freestanding (001)-oriented Hf0.5Zr0.5O2 thin film 6 cation layers thick, cut from the ferroelectric orthorhombic Pca2_1 phase, polar axis c, Hf and Zr in alternate planes, with 1 H2O taken up on each face and 1 × (H⁺ taken off on the positive face and H⁺ added on the negative face) per 26 Å² cell / HSE06 on r²SCAN+rVV10 geometries (remark: not checked against measurements; rough, as the bare film leaves this phase) / energy change from the bare film (per cell, taking up H2O, negative if favorable): -2.375 eV
freestanding (011)-oriented ZrO2 thin film 8 cation layers thick, cut from the ferroelectric orthorhombic Pca2_1 phase, polar axis c, with 1 H2O taken up on each face and 1 × (H⁺ taken off on the positive face and H⁺ added on the negative face) per 38 Å² cell / r²SCAN+rVV10 (remark: not checked against measurements; rough, as the bare film leaves this phase) / energy change from the bare film (per cell, taking up H2O, negative if favorable): -2.735 eV
free-standing rhombohedral (R3) HfO2(111) slab with 5 cation layers, indexed on a 5.1 × 5.1 × 5.1 Å cell, with 4 H2O taken up on each face per 44 Å² cell, faces named by its polarization as cut / r²SCAN+rVV10 (remark: this method missed its lab check; the film left that phase as it relaxed, and what it became depends on the search; rough, as the bare film leaves this phase) / energy change from the bare film (per H2O taken up, negative if favorable): -1.251 eV